Calculated properties

When the etch step *Al + *NH2 + HBr(g) → *Al-Br + NH3(g) (HBr turning NH2 into NH3; once the site has reacted with 1 HBr) on F/H-terminated AlN(10-10) (one F per surface Al, one H per surface N) (0.93 nm² slab model) is calculated with r2SCAN+rVV10 (remark: the reference surface relaxed to a lower form; the saddle covers only a later part of the step; charges from the smooth valence density), the Bader charge Q<sub>B</sub> (reacting N, TS) is -1.63 e, the Bader charge Q<sub>B</sub> (reacting Br, TS) is -0.69 e and the Bader charge Q<sub>B</sub> (reacting H, TS) is 0.47 e.